Pt<sub>3</sub>Pd<sub>4</sub>NiSi<sub>8</sub> in Pm, monoclinic, at 6 GPa; PBE; density of states within about 0.4 eV of the Fermi level: 0.251 states/eV per atom
WMoSe2Te2 in Pm, +5.4% shear strain between [100] and [010]; PBE+D3(BJ); density of states within about 0.4 eV of the Fermi level: 0.308 states/eV per atom; energy relative to the unstrained cell: 11.52 meV/atom; shear stress: 3.070 GPa
Fe<sub>2</sub>AsO<sub>5</sub> in Imma, orthorhombic; PBEsol (remark: doubtful); density of states within about 0.4 eV of the Fermi level: 0.361 states/eV per atom
MnAu in Pm-3m, +1% uniaxial strain along [001]; LDA+SOC; density of states within about 0.4 eV of the Fermi level: 0.653 states/eV per atom; largest spin moment on one atom: 3.591 μB [experiment: unstrained MnAu (phase not stated): ordered moment 4.6 μB (for Mn, neutron diffraction)]
ZnO in P42/mmc; AM05 (remark: doubtful); density of states within about 0.4 eV of the Fermi level: 0.044 states/eV per atom
VPt3S8 in P2/m, on the lattice of VPt3Se8; PBE+D3(BJ); density of states within about 0.4 eV of the Fermi level: 0.379 states/eV per atom; spin polarisation near the Fermi level: 60.22 %; largest spin moment on one atom: 1.384 μB
Nb2O2F3 in C2/c, +2% biaxial strain in the (001) plane; PBEsol (remark: doubtful); density of states within about 0.4 eV of the Fermi level: 0.400 states/eV per atom
Ge2SbGaTe5 in P3m1, P3m1 order with 30% unlike pairs; SCAN; density of states within about 0.4 eV of the Fermi level: 0.357 states/eV per atom